Computed values

wurtzite AlN(0001) slab between two IrAl(110) contacts held at equal potential, 8 cation planes thick, CsCl-type IrAl strained to fit the film, abrupt single-domain model, polarized from bottom to top, with one N moved from the film's outermost layer into the electrode at the bottom interface, one per 83 Å², neutral cell by r2SCAN+rVV10 (remark: not checked against measurements; the electrode is strained by up to 5.8%; an electrode reconstructed) => distance of the closest nitrogen atom from the vacancy site in the optimised geometry 2.85 Å, distance of the closest iridium atom from the vacancy site in the optimised geometry 1.38 Å, distance of the closest aluminum atom from the vacancy site in the optimised geometry 1.75 Å, distance from the moved N to the nearest Ir (after relaxation) 2.12 Å, distance from the moved N to the nearest Al (after relaxation) 1.82 Å